zinc-blende GaAs (space group F-43m), interstitial Ti, charge +2, spin 1, about C3v symmetry, nucleus: As with 4 Ga at 2.48 to 2.52 Å and 1 Ti at 2.87 Å, 2.87 Å from the atom with the most spin, mean of 3 alike
functional: HSE06
remark: the isotropic part lacks core polarization; in a test radical the isotropic part was over 25% off the all-electron value
smallest-magnitude principal value of the ⁷⁵As hyperfine tensor: -4.59 MHz
⁷⁵As A-tensor principal value (second largest in magnitude): -9.24 MHz
⁷⁵As hyperfine principal component Azz (largest in magnitude): 25.3 MHz

4H-carborundum, As–Si defect pair (AsSi–SiC), 4H polytype, charge 0, spin 1/2, on the hexagonal site of C and the quasi-cubic site of Si, about Cs symmetry, nucleus: As with 3 C at 1.97 to 1.98 Å and 1 Si at 2.21 Å, part of the defect and with the most spin
functional: HSE06
remark: this charge is never the stable one; the isotropic part lacks core polarization; in a test radical the isotropic part was over 25% off the all-electron value
smallest-magnitude principal value of the ⁷⁵As hyperfine tensor: 1361 MHz
⁷⁵As A-tensor principal value (second largest in magnitude): 1362 MHz
⁷⁵As hyperfine principal component Azz (largest in magnitude): 1491 MHz